[DFT (r2SCAN)] low-density non-crystalline InGaZnO4 (mass density 5.24 g/cm³), O atom (bonded to 2 Ga and 1 Zn; 3.87 Å from the defect) at an O vacancy holding one H (charge -1; as H on metal; the missing O was bonded to 1 Ga and 2 Zn; nearest metals Zn at 1.6 Å, Ga at 1.7 Å, Zn at 2.1 Å, Zn at 2.8 Å and Zn at 3.7 Å) (remark: not checked against measurements; a learned potential made the glass; it may ionize in a larger cell; metals trap two of the electrons, and in HSE06 such forms are almost never as stable as charge +1; without the cell's charged background, about 0.2 eV higher per unit of positive charge; with the core hole its sign may differ): initial-state contribution to the O 1s binding energy shift from the average over O atoms in the defect-free film = 0.07 eV, O 1s binding energy shift in the initial-state approximation, relative to the same atom without the defect = -0.11 eV